Simulation summary

crystal & space group & system & method & result \\
\hline
TiNi3-type ThPd3 & - & neutral hydrogen in an interstitial position, 32-atom cell & optB86b-vdW & density of states within about 0.4 eV of the Fermi level 0.230 states/eV per atom \\
Au3AgIn & P3m1 & (11-20) surface, 9.2 Å film & PBE+D4 & computed band gap 0.0 eV \\
(110) face-centered cubic cobalt surface & - & 10.0 Å film & DFT-PBE & net moment 1.7 μB per atom \\
Ta3N5 & Cmcm & - & PBE0@PBE & computed smallest direct gap 3.221 eV \\